Simulation summary

formula	method	remark	result
Sb2AsS2(20-1) on tetragonal BaTiO3(110)	r²SCAN+rVV10	-	ideal work of separation (W_sep) 0.53 J/m^2; shortest nearest-neighbor distance across the interface 2.28 Å; dipole potential step across the interface 0.55 eV
MgNb2O6(100) on ferroelectric orthorhombic HfO2(210)	r²SCAN+rVV10	-	ideal work of separation (W_sep) 2.21 J/m^2; shortest nearest-neighbor distance across the interface 1.95 Å; dipole potential step across the interface -1.55 eV
Immm Ti3B4(001) on Cmcm BaPdS2(110)	r²SCAN+rVV10	this method failed a lab check: work of separation	ideal work of separation (W_sep) 2.75 J/m^2
lithium niobate-structured LiNbO3(11−20) covered by CuAu(101)	r²SCAN+rVV10	this method failed a lab check: a work of adhesion's change between two substrates	separation work 1.16 J/m^2; work of adhesion (limited to the metal's work of cohesion) 1.16 J/m^2; equilibrium wetting angle θeq 100 degrees